| Crystal | Case | Theory | Remark | E_TS − E(gas-phase reactant) [eV] |
|---|---|---|---|---|
| reaction Ir(MeCp)(cod)* → Ir(cyclo[C(CH2)CHCHCHCH])(cod)* + H* on Ir(211) precovered with 7.7 CO per nm² | 1.82 nm² cell, cod: 1,5-cyclooctadiene | optB88-vdW//rev-vdW-DF2 | the same calculation in rev-vdW-DF2 missed its lab check on clean surfaces' barriers; any barrier to entering the layer is left out | -0.90 |